transition-state theory on optB88-vdW//r2SCAN+rVV10 gives the reaction MoF6 → MoF4* + F* + F* at a full inhibitor layer of butanethiol (bound by BuSH → C4H9S* + ½ H2; 5.9 per nm²) on clean molybdenum (110) surface (surface cell area 1.54 nm², p = 10 Pa) (remark: not checked against measurements; each molecule is taken to wait as the bound ion; from a constrained structure, not a true saddle; the adsorbed precursor is ionized, so this holds only at about one per cell; the inhibitors move aside, over an unknown barrier; the product can fall back, so it assumes a further step that takes 1 s; the top may be a constrained point on the way into the layer; with estimated vibrations) a lg(r_net / s⁻¹) per site, competing pathways excluded, T = 250 °C of -4.5, a lg(r_net / s⁻¹) per site, competing pathways excluded, T = 400 °C of -4.3 and a lg(r_net / s⁻¹) per site, competing pathways excluded, T = 550 °C of -5.7.
transition-state theory on optB88-vdW//r2SCAN+rVV10 gives the reaction O-H* + Hf(OiPr)4 → O-Hf(OiPr)3* + iPrOH (Hf(OiPr)4 = tetraisopropoxohafnium) at a full inhibitor layer of (dimethylamino)trimethylsilane (bound by SiMe3(NMe2) + H* → SiC3H9* + C2H7N; 2.5 per nm²), less one molecule per cell, on amorphous HfO2 with 6.7 OH per nm² (1.19 nm² cell, gas at 10 Pa) (remark: not checked against measurements; one patch of a glass that a learned potential made; with estimated vibrations) a lg(r_net / s⁻¹) per site, competing pathways excluded, T = 150 °C of 4.1, a lg(r_net / s⁻¹) per site, competing pathways excluded, T = 250 °C of 4.1 and a lg(r_net / s⁻¹) per site, competing pathways excluded, T = 350 °C of 3.9.
transition-state theory on optB88-vdW//r2SCAN+rVV10 predicts that the reaction CoCp(CO)2 → Co(C5H5)(CO)* + CO* (CoCp(CO)2 = dicarbonyl(cyclopentadienyl)cobalt) at a full inhibitor layer of butanethiol (bound by BuSH → C4H9S* + ½ H2; 6.1 per nm²) on bare Cu(111) (1.48 nm² cell, gas at 10 Pa) (remark: not checked against measurements; from a constrained structure, not a true saddle; the final products' energy is unknown; the inhibitors move aside, over an unknown barrier; the top may be a constrained point on the way into the layer; with estimated vibrations) has a lg(r_net / s⁻¹) per site, competing pathways excluded, T = 150 °C of -62.0, a lg(r_net / s⁻¹) per site, competing pathways excluded, T = 250 °C of -50.3 and a lg(r_net / s⁻¹) per site, competing pathways excluded, T = 350 °C of -42.3.
transition-state theory on r2SCAN+rVV10 predicts that the reaction Y(MeCp)3 → C18H20Y* + H* (by C-H scission; Y(MeCp)3 = tris(methylcyclopentadienyl)yttrium) at a full inhibitor layer of aniline (bound by aniline → C6H6N* + ½ H2; 2.7 per nm²) on bare W(110) (1.48 nm² cell, gas at 10 Pa) (remark: not checked against measurements; assumes that the H is carried off; the inhibitors move aside, over an unknown barrier; with estimated vibrations) has a lg(r_net / s⁻¹) per site, competing pathways excluded, T = 150 °C of -2.1, a lg(r_net / s⁻¹) per site, competing pathways excluded, T = 250 °C of -2.3 and a lg(r_net / s⁻¹) per site, competing pathways excluded, T = 350 °C of -2.3.
transition-state theory on HSE06-D3(BJ)//r2SCAN+rVV10 predicts that the reaction SiCl4 → SiCl3* + Cl* (opening one of the surface's Si-Ge bonds) on chlorine-passivated Si₀.₅Ge₀.₅(100)-(2×1) surface with a single Cl on every dimer atom (surface cell area 1.22 nm², p = 10 Pa) (remark: r2SCAN+rVV10 missed its lab check on sticking probabilities; one random arrangement of the alloy; the product can fall back, so it assumes a further step that takes 1 s) has a lg(r_net / s⁻¹) per site, competing pathways excluded, T = 150 °C of -33.2, a lg(r_net / s⁻¹) per site, competing pathways excluded, T = 250 °C of -26.7, a lg(r_net / s⁻¹) per site, competing pathways excluded, T = 350 °C of -23.2 and a lg(r_net / s⁻¹) per site, competing pathways excluded, T = 450 °C of -21.7.
transition-state theory on optB88-vdW//r2SCAN+rVV10 gives the reaction [C2H5S]* + Hf(NMe2)4 → NMe2* + [C2H5S]Hf(NMe2)3 (Hf(NMe2)4 = tetrakis(dimethylamido)hafnium) at a full inhibitor layer of diethyl disulfide (bound by Et2S2 → 2 C2H5S*; 2.5 per nm²) on clean ruthenium (0001) surface (surface cell area 1.57 nm², p = 10 Pa) (remark: not checked against measurements; from a constrained structure, not a true saddle; the separated products may be too high; with estimated vibrations) a lg(r_net / s⁻¹) per site, competing pathways excluded, T = 150 °C of -18.2, a lg(r_net / s⁻¹) per site, competing pathways excluded, T = 250 °C of -15.8 and a lg(r_net / s⁻¹) per site, competing pathways excluded, T = 350 °C of -14.3.
transition-state theory on optB88-vdW//r2SCAN+rVV10 gives the reaction [C7H8N]* + MoO2Cl2 → Cl* + [C7H8N]MoO2Cl at a full inhibitor layer of p-toluidine (bound by toluidine → C7H8N* + ½ H2; 5.6 per nm²) on TiN (100), bare (surface cell area 1.78 nm², p = 10 Pa) (remark: not checked against measurements; from a constrained structure, not a true saddle; other bonds change too; the final products' energy is unknown; the top may be a constrained point on the way into the layer; with estimated vibrations) a lg(r_net / s⁻¹) per site, competing pathways excluded, T = 250 °C of -47.9, a lg(r_net / s⁻¹) per site, competing pathways excluded, T = 400 °C of -37.7 and a lg(r_net / s⁻¹) per site, competing pathways excluded, T = 550 °C of -31.2.
transition-state theory on optB88-vdW//r2SCAN+rVV10 predicts that the reaction O-H* + RuO4 → O-RuO3(OH)* at a full inhibitor layer of (dimethylamino)dimethyl(octyl)silane (bound by SiMe2(nOct)(NMe2) + H* → SiC10H23* + C2H7N; 2.8 per nm²), less one molecule per cell, on non-crystalline SiO₂ with 4.1 surface OH groups per square nanometer (surface cell area 1.45 nm², p = 10 Pa) (remark: not checked against measurements; an unconfirmed saddle; one patch of a glass that a learned potential made; the product can fall back, so it assumes a further step that takes 1 s; the reference layer relaxed to a lower form; the slab has a lower form; with estimated vibrations) has a lg(r_net / s⁻¹) per site, competing pathways excluded, T = 150 °C of -21.8, a lg(r_net / s⁻¹) per site, competing pathways excluded, T = 250 °C of -19.9 and a lg(r_net / s⁻¹) per site, competing pathways excluded, T = 350 °C of -18.7.
transition-state theory on HSE06-D3(BJ)//r2SCAN+rVV10 predicts that the reaction O-H* + Ru(tmm)(CO)3 → O-Ru(CO)3(tmm·H)* (Ru(tmm)(CO)3 = tricarbonyl(trimethylenemethane)ruthenium) at a full inhibitor layer of aniline (bound by aniline + OH* → C6H6N* + H2O; 2.7 per nm²), less one molecule per cell, on a-MoO₃ surface (4.1 OH nm⁻²) representing the native oxide of molybdenum (surface cell area 1.46 nm², p = 10 Pa) (remark: not checked against measurements; a structure isn't fully relaxed; from a constrained structure, not a true saddle; one patch of a glass that a learned potential made; the product can fall back, so it assumes a further step that takes 1 s; with estimated vibrations) has a lg(r_net / s⁻¹) per site, competing pathways excluded, T = 150 °C of -9.1, a lg(r_net / s⁻¹) per site, competing pathways excluded, T = 250 °C of -9.9 and a lg(r_net / s⁻¹) per site, competing pathways excluded, T = 350 °C of -10.5.
transition-state theory on rev-vdW-DF2//r2SCAN+rVV10 predicts that the reaction Ru(EtCp)2 → C14H17Ru* + H* (by C-H scission, with the H going to the surface's N; Ru(EtCp)2 = bis(ethylcyclopentadienyl)ruthenium) on bare cubic TaN(100), distorted (1.54 nm² cell, gas at 10 Pa) (remark: this method missed its lab check on sticking probabilities; a structure isn't fully relaxed; its electronic state is in doubt; the ideal slab's distortion is peculiar to this cell; the product can fall back, so it assumes a further step that takes 1 s; with estimated vibrations) has a lg(r_net / s⁻¹) per site, competing pathways excluded, T = 150 °C of -15.0, a lg(r_net / s⁻¹) per site, competing pathways excluded, T = 250 °C of -14.7, a lg(r_net / s⁻¹) per site, competing pathways excluded, T = 350 °C of -14.5 and a lg(r_net / s⁻¹) per site, competing pathways excluded, T = 450 °C of -14.3.
transition-state theory on rev-vdW-DF2//r2SCAN+rVV10 predicts that the reaction Ru(acac)3 → Ru(acac)2* + acac* (Ru(acac)3 = tris(acetylacetonato)ruthenium) on amorphous Al2O3 with 7.2 OH per nm² (2.22 nm² cell, gas at 10 Pa) (remark: this method missed its lab check on sticking probabilities; a lower, reacted state exists; one patch of a glass that a learned potential made; the product can fall back, so it assumes a further step that takes 1 s; the slab has a lower form; with estimated vibrations) has a lg(r_net / s⁻¹) per site, competing pathways excluded, T = 150 °C of -15.7, a lg(r_net / s⁻¹) per site, competing pathways excluded, T = 250 °C of -16.2, a lg(r_net / s⁻¹) per site, competing pathways excluded, T = 350 °C of -16.4 and a lg(r_net / s⁻¹) per site, competing pathways excluded, T = 450 °C of -16.6.
transition-state theory on optB88-vdW//r2SCAN+rVV10 predicts that the reaction O-H* + MoCl5 → O-MoCl4* + HCl at a full inhibitor layer of acetic acid (bound by AcOH + OH* → C2H3O2* + H2O; 3.4 per nm²), less one molecule per cell, on amorphous WO3 with 4.1 OH per nm² (a model of tungsten's native oxide) (1.46 nm² cell, gas at 10 Pa) (remark: not checked against measurements; a product has no bond to the surface, and might desorb; an unconfirmed saddle; may be too low, as electrons probably enter the slab's coarsely sampled conduction band; one patch of a glass that a learned potential made; with estimated vibrations) has a lg(r_net / s⁻¹) per site, competing pathways excluded, T = 250 °C of -2.8, a lg(r_net / s⁻¹) per site, competing pathways excluded, T = 400 °C of -2.3 and a lg(r_net / s⁻¹) per site, competing pathways excluded, T = 550 °C of -1.9.